DFT results

rev-vdW-DF2 gives Ge5HfN8 [Pm] (remark: doubtful) a directionally averaged hole effective mass (harmonic mean) of 1.444 m0. LDA predicts that ordered MoS0.5Se1.5 [P-3m1] has a directionally averaged hole effective mass (harmonic mean) of 1.026 m0. GGA-PBEsol predicts that HfSiC2 [P63mc] has a directionally averaged hole effective mass (harmonic mean) of 0.359 m0, an arithmetic mean of the Voigt and Reuss shear moduli of 56.52 GPa, a modulus of elasticity (Hill average) of 152.8 GPa, a c11 of 290.4 GPa and a c12 of 99.24 GPa. GGA-PBE predicts that Br3Cs2Rb [I4/mmm] (remark: doubtful) has a directionally averaged hole effective mass (harmonic mean) of 1.720 m0.